DFT results

vdW-DF2 predicts that ordered Mg₀.₈Zn₀.₂Se₀.₂Te₀.₈ (No. 119) has a volume of 33.4 Å³ per atom.
r2SCAN predicts that Cs2 Cu1 K1 Rb2 Sb2 (No. 166) (biaxial ε∥ = -2%, (10-10) plane) has a volume of 40.3 Å³ per atom.
PBEsol gives gold silver silicide (Au₃Ag₄Si) (No. 123) (pressurized to 9 GPa) a volume of 15.6 Å³ per atom.
r2SCAN+D3(BJ) gives C1 Te2 (No. 136) a volume of 36.5 Å³ per atom.
PET-OMat-S (machine-learned potential) predicts that P1 S2 Sc4 Se1 (No. 74) (46% unlike-species pairs, Imma ordering) has a volume of 18.8 Å³ per atom.
r2SCAN predicts that intermetallic TiNi₂Au (No. 123) has a volume of 13.3 Å³ per atom.
r2SCAN+rVV10 gives Se4 Te2 V1 W2 (No. 156) a volume of 22.8 Å³ per atom.
PBEsol gives Pb2CdSnS4 (R-3m) a volume of 23.6 Å³ per atom.
rev-vdW-DF2 gives ordered HfPtSe₃.₅Te₀.₅ (No. 156) a volume of 23.7 Å³ per atom.
WC predicts that intermetallic Cr₂Al (No. 140) has a volume of 12.9 Å³ per atom.
r2SCAN predicts that Ag2HgSnSTe3 (Cm) has a volume of 31.3 Å³ per atom.
PBEsol predicts that Y2MnZrS6 (R3) (+0.8% biaxial strain in the (10-10) plane) has a volume of 22.1 Å³ per atom.